Within PBEsol+DMFT, Sr₂MgRhO₆ in R3̄, #148 (remark: not the ground state) is found to have a maximum PM-phase persistent d-shell moment of 1.492 μ_B and a maximum instantaneous local moment of a d shell of 2.044 μ_B.
Within PBEsol+DMFT, Y₂FeAl₆ in Fm3̄m, #225 is found to have a maximum PM-phase persistent d-shell moment of 0.673 μ_B and a maximum instantaneous local moment of a d shell of 1.707 μ_B.
Ni substituting for Co (site 2 of 2) in MnFeCo2 in I-4m2 (25% Ni) was studied in PBEsol+DMFT, where its maximum PM-phase persistent d-shell moment equals 1.740 μ_B and its maximum instantaneous local moment of a d shell equals 2.615 μ_B.
Within PBEsol+DMFT, a (110) film of Fe4Ir (about 9 Å thick ({310} on the underlying cubic axes)) is found to have a maximum PM-phase persistent d-shell moment of 2.723 μ_B and a maximum instantaneous local moment of a d shell of 2.889 μ_B.
A P-for-As substitution (4-fold site) in La₂MnIr₄As₃ in P4̄m2, #115 (1 in 9) was studied in PBEsol+DMFT (remark: not the ground state), where its maximum PM-phase persistent d-shell moment equals 3.347 μ_B and its maximum instantaneous local moment of a d shell equals 3.548 μ_B.
Within PBEsol+DMFT, HfNb₃Mo₂N₆ in P3m1, #156 is found to have a maximum PM-phase persistent d-shell moment of 0.159 μ_B and a maximum instantaneous local moment of a d shell of 1.682 μ_B.
the β-Ni₂P₂O₇(110) surface (14.9 Å film) was studied in PBEsol+DMFT (remark: not the ground state), where its maximum PM-phase persistent d-shell moment equals 1.912 μ_B and its maximum instantaneous local moment of a d shell equals 1.935 μ_B.
Within PBEsol+DMFT, the (001) surface of CrCo in Pmma (8.6 Å film) is found to have a maximum PM-phase persistent d-shell moment of 1.428 μ_B, a maximum instantaneous local moment of a d shell of 2.582 μ_B and a quasi-particle mass in units of the bare band mass of 1.903.
A Ni-for-Ge substitution in kesterite Cu₂ZnGeS₄ in I4̄, #82 (1 in 5) was studied in PBEsol+DMFT, where its maximum PM-phase persistent d-shell moment equals 0.369 μ_B and its maximum instantaneous local moment of a d shell equals 1.018 μ_B.
the NbCo₅(100) surface in Cmmm, #65 (5.3 Å film) was studied in PBEsol+DMFT, where its maximum PM-phase persistent d-shell moment equals 1.535 μ_B, its maximum instantaneous local moment of a d shell equals 1.846 μ_B and its quasi-particle mass in units of the bare band mass equals 3.635.
Within PBEsol+DMFT, FePd₄Co₄ in C2/m, #12 is found to have a maximum PM-phase persistent d-shell moment of 2.805 μ_B and a maximum instantaneous local moment of a d shell of 2.945 μ_B.
Within PBEsol+DMFT, the Cr₂Pd₂C(101̄1) surface in R3̄m, #166 (7.2 Å film) is found to have a maximum PM-phase persistent d-shell moment of 2.895 μ_B and a maximum instantaneous local moment of a d shell of 3.280 μ_B.
Within PBEsol+DMFT, NbO in Pm3̄m, #221 is found to have a maximum PM-phase persistent d-shell moment of 0.088 μ_B and a maximum instantaneous local moment of a d shell of 1.579 μ_B.
Ni substituting for Cr in CrRh2Sn in P4/mmm (1 in 8) was studied in PBEsol+DMFT, where its maximum PM-phase persistent d-shell moment equals 3.827 μ_B and its maximum instantaneous local moment of a d shell equals 4.000 μ_B.
Within PBEsol+DMFT, Al substituting for Ni in FePt2Ni in P4/mmm (1 in 8) is found to have a maximum PM-phase persistent d-shell moment of 2.759 μ_B and a maximum instantaneous local moment of a d shell of 2.932 μ_B.
Within PBEsol+DMFT, Fe₂Co₅ in C2/m, #12 is found to have a maximum PM-phase persistent d-shell moment of 0.982 μ_B, a maximum instantaneous local moment of a d shell of 2.063 μ_B and a quasi-particle mass in units of the bare band mass of 2.097.
A Sb-for-vanadium substitution in mcbirneyite (Cu₃V₂O₈) (1 in 4) was studied in PBEsol+DMFT, where its maximum PM-phase persistent d-shell moment equals 0.858 μ_B and its maximum instantaneous local moment of a d shell equals 0.948 μ_B.
Within PBEsol+DMFT, a Ta-for-Zr substitution (14-fold site) in Zr₆CoGa₂ in P6̄2m, #189 (16.7% Ta) is found to have a maximum PM-phase persistent d-shell moment of 0.077 μ_B and a maximum instantaneous local moment of a d shell of 1.445 μ_B.
Within PBEsol+DMFT, a neutral Ti interstitial in ZrTiCSe in P6₃mc, #186 (32-atom cell) is found to have a maximum PM-phase persistent d-shell moment of 0.209 μ_B and a maximum instantaneous local moment of a d shell of 1.602 μ_B.
Within PBEsol+DMFT, a Sn-for-vanadium substitution in Zr₂VFe₃ in P6₃/mmc, #194 (1 in 6) is found to have a maximum PM-phase persistent d-shell moment of 0.627 μ_B and a maximum instantaneous local moment of a d shell of 1.900 μ_B.
the Co₂Ni₂Cu(101̄0) surface in P3̄m1, #164 (6.4 Å film) was studied in PBEsol+DMFT, where its maximum PM-phase persistent d-shell moment equals 1.623 μ_B, its maximum instantaneous local moment of a d shell equals 1.870 μ_B and its quasi-particle mass in units of the bare band mass equals 3.316.
Within PBEsol+DMFT, a Si-for-C substitution (site 3 of 3) in Ti₄Cr₂C₃N₃ in P3m1, #156 (1 in 12) is found to have a maximum PM-phase persistent d-shell moment of 2.317 μ_B and a maximum instantaneous local moment of a d shell of 2.781 μ_B.
Within PBEsol+DMFT, Mn₂FeCo in I4/mmm, #139 is found to have a maximum PM-phase persistent d-shell moment of 0.845 μ_B and a maximum instantaneous local moment of a d shell of 2.211 μ_B.
A Cu-for-Ni substitution in SrVNiAs₂ in I4̄m2, #119 (1 in 5) was studied in PBEsol+DMFT, where its maximum PM-phase persistent d-shell moment equals 1.096 μ_B and its maximum instantaneous local moment of a d shell equals 2.170 μ_B.
Within PBEsol+DMFT, a Bi-for-Si substitution in Zr₆MnSi₂ in P6̄2m, #189 (25% Bi) is found to have a maximum PM-phase persistent d-shell moment of 0.594 μ_B and a maximum instantaneous local moment of a d shell of 2.087 μ_B.
the PrTiGe(100) surface in P4/nmm, #129 (8.0 Å film) was studied in PBEsol+DMFT, where its maximum PM-phase persistent d-shell moment equals 0.430 μ_B, its maximum instantaneous local moment of a d shell equals 1.701 μ_B and its quasi-particle mass in units of the bare band mass equals 1.253.
Within PBEsol+DMFT, VPd2NiGe2 in P-4m2 is found to have a maximum PM-phase persistent d-shell moment of 1.725 μ_B and a maximum instantaneous local moment of a d shell of 2.458 μ_B.
Zr2VMnGe2 in P-4m2 was studied in PBEsol+DMFT, where its maximum PM-phase persistent d-shell moment equals 1.908 μ_B and its maximum instantaneous local moment of a d shell equals 2.679 μ_B.
Within PBEsol+DMFT, ZrTa₄Co in P4/mmm, #123 is found to have a maximum PM-phase persistent d-shell moment of 0.290 μ_B, a maximum instantaneous local moment of a d shell of 1.506 μ_B and a quasi-particle mass in units of the bare band mass of 1.094.
Within PBEsol+DMFT, TaNi₁₄Ga in P4/mmm, #123 is found to have a maximum PM-phase persistent d-shell moment of 0.363 μ_B and a maximum instantaneous local moment of a d shell of 1.050 μ_B.
A Cl-for-Se substitution (site 4 of 4) in Ta₂CrSe₄Te₂ in P3m1, #156 (25% Cl) was studied in PBEsol+DMFT (remark: not the ground state), where its maximum PM-phase persistent d-shell moment equals 1.108 μ_B and its maximum instantaneous local moment of a d shell equals 2.457 μ_B.
A neutral Ti interstitial in TiVSn2S8 in C2/m (24-atom cell) was studied in PBEsol+DMFT, where its maximum PM-phase persistent d-shell moment equals 2.188 μ_B and its maximum instantaneous local moment of a d shell equals 2.545 μ_B.